First-principles data

Calculations on Cu5 Nb1 [#167] with DFT-LDA yield a mean atomic volume of 12.2 Å³ per atom. With SCAN, we obtain for Bi1 Cu6 In1 [#25] (remark: doubtful: it includes the strain energy of another functional's geometry) an E_form of 0.11 eV per atom. Calculations on ordered ZnSe0.4Te0.6 [#8] with DFT (PBE) yield a reciprocal of the direction-averaged inverse hole effective mass of 0.185 mₑ. With PET-OMAD-S (machine-learned potential), we obtain for ordered In0.5Ga0.5Sb [#156] a lowest zone-centre optic mode frequency (negative when imaginary) of 33.92 cm-1.